Q: What does transition-state theory on ωB97M-V//r2SCAN+rVV10 give for the reaction O-H* + SiHCl3 → O-SiHCl2* + HCl on a-SiO2 slab with 4.1 surface OH per nm² (1.45 nm² cell, gas at 10 Pa) (remark: r2SCAN+rVV10 missed its lab check on sticking probabilities; one patch of a glass that a learned potential made; the reference surface relaxed to a lower form; the slab has a lower form)?
A: The log10 of the backward rate constant (s⁻¹) at 250 °C is 2.1 and the log10 of the reaction probability per impingement at T = 250 °C is -7.9.

Q: What does transition-state theory on rev-vdW-DF2//r2SCAN+rVV10 give for the reaction C4H10O3P* + H2O → BuPO3H2 + OH* at a full inhibitor layer of butylphosphonic acid (bound by BuPO3H2 → PC4H10O3* + ½ H2; 5.4 per nm²) on bare (111) face of copper (1.48 nm² cell, gas at 10 Pa) (remark: r2SCAN+rVV10 missed its lab check on layers' densities and losses; other bonds change too)?
A: The log10 of the backward rate constant (s⁻¹) at 250 °C is 8.6, the Arrhenius desorption energy E_des of the gaseous product, T = 250 °C is 1.18 eV, the log10 of the first-order rate constant for desorption of the gaseous product in s⁻¹ at 250 °C is 9.6 and the log10 of the reaction probability per impingement at T = 250 °C is -10.9.

Q: What does transition-state theory on r2SCAN+rVV10 give for the reaction [C4H10O3P]H* + Hf(MeCp)2Me(OMe) → [C4H10O3P]Hf(MeCp)2(OMe)* + CH4 (Hf(MeCp)2Me(OMe) = methoxo(methyl)bis(methylcyclopentadienyl)hafnium) at a full inhibitor layer of butylphosphonic acid (bound by BuPO3H2 → PC4H10O3* + ½ H2; 5.4 per nm²), less one molecule per cell, on bare W(110) (1.48 nm² cell, gas at 10 Pa) (remark: not checked against measurements; a spectator ligand has slipped on or left its metal; the reference layer relaxed to a lower form; with estimated vibrations)?
A: The log10 of the backward rate constant (s⁻¹) at 250 °C is 7.5.

Q: What does transition-state theory on rev-vdW-DF2//r2SCAN+rVV10 give for the reaction MoO2Cl2 → MoO2Cl2* (between the inhibitors) at a full inhibitor layer of aniline (bound by aniline → C6H6N* + ½ H2; 4.5 per nm²) on TiN(100) (clean surface) (1.78 nm² cell, gas at 10 Pa) (remark: not checked against measurements; from a constrained structure, not a true saddle; the top may be a constrained point on the way into the layer; with estimated vibrations)?
A: The log10 of the backward rate constant (s⁻¹) at 400 °C is -9.7 and the log10 of the reaction probability per impingement at T = 400 °C is -12.9.

Task: estimate the transition-state theory on optB88-vdW//r2SCAN+rVV10 result for the reaction RuO4 → RuO3* + O* at a full inhibitor layer of 3-hexyne (bound by hexyne → C6H9* + ½ H2; 3.2 per nm²) on bare (0001) face of ruthenium (1.57 nm² cell, gas at 10 Pa) (remark: not checked against measurements; from a constrained structure, not a true saddle; its electronic state is in doubt; the top may be a constrained point on the way into the layer; with estimated vibrations).
Answer: log10 of the backward rate constant (s⁻¹) at 250 °C -10.8 and log10 of the reaction probability per impingement at T = 250 °C 0.0

Task: estimate the transition-state theory on rev-vdW-DF2//r2SCAN+rVV10 result for the reaction [C4H4N]* + HfCl4 → Cl* + [C4H4N]HfCl3 at a full inhibitor layer of pyrrole (bound by pyrrole + OH* → C4H4N* + H2O; 3.3 per nm²) on a-HfO2 slab with 6.7 surface OH per nm² (1.19 nm² cell, gas at 10 Pa) (remark: not checked against measurements; from a constrained structure, not a true saddle; in the adsorbed product the ligand only bridges to the surface; one patch of a glass that a learned potential made; other bonds change too; the products lie above the transition state; with estimated vibrations).
Answer: log10 of the backward rate constant (s⁻¹) at 250 °C 8.3

Q: What does transition-state theory on r2SCAN+rVV10 give for the reaction Mo(NMe2)4 → Mo(NMe2)3* + NMe2* (Mo(NMe2)4 = tetrakis(dimethylamido)molybdenum) on bare (110) face of molybdenum (1.12 nm² cell, gas at 10 Pa) (remark: this method missed its lab check on sticking probabilities; a higher saddle may lie on the way; other bonds change too)?
A: The log10 of the backward rate constant (s⁻¹) at 250 °C is 3.2 and the log10 of the reaction probability per impingement at T = 250 °C is 0.0.

Q: What does transition-state theory on ωB97M-V//r2SCAN+rVV10 give for the reaction O-H* + RuCpEt(CO)2 → O-RuEt(CO)2* + CpH (RuCpEt(CO)2 = dicarbonyl(cyclopentadienyl)(ethyl)ruthenium) on a-Al2O3 slab with 7.2 surface OH per nm² (1.11 nm² cell, gas at 10 Pa) (remark: r2SCAN+rVV10 missed its lab check on sticking probabilities; a higher saddle may lie on the way; one patch of a glass that a learned potential made; the slab has a lower form)?
A: The log10 of the backward rate constant (s⁻¹) at 250 °C is 5.9 and the log10 of the reaction probability per impingement at T = 250 °C is -11.9.

Q: What does transition-state theory on r2SCAN+rVV10 give for the reaction RuO4 → Ru* + O* + O* + O* + O* (in which further bonds part too) on bare TiSi2 (C54) (001) (1.57 nm² cell, gas at 10 Pa) (remark: this method missed its lab check on sticking probabilities; a higher saddle may lie on the way; a lower path may exist; other bonds change too; the slab has a lower form)?
A: The log10 of the backward rate constant (s⁻¹) at 250 °C is -5.5 and the log10 of the reaction probability per impingement at T = 250 °C is 0.0.

Q: What does transition-state theory on ωB97M-V//r2SCAN+rVV10 give for the reaction Mo(C6H6)* + H2 → MoH(C6H6)* + H* (with that H on an atom that held the fragment, with further changes of bonds) on amorphous Si3N4 with 4.3 NH2 and 4.3 NH per nm², carrying the product of Mo(C6H6)2 → Mo(C6H6)* + C6H6 (1.16 nm² cell, gas at 10 Pa) (remark: not checked against measurements; a lower path may exist; its edge-sharing tetrahedra may be unusually reactive; one patch of a glass that a learned potential made; other bonds change too; the precursor's own reaction is doubtful; the slab has a lower form)?
A: The log10 of the backward rate constant (s⁻¹) at 250 °C is 0.6.